| Compound | Space group | Theory | Remark | Formation energy [eV/atom] |
|---|---|---|---|---|
| Ba₂UCoS₆ | Fm-3m | HSE | doubtful: it includes the strain energy of another functional's geometry | -1.63 |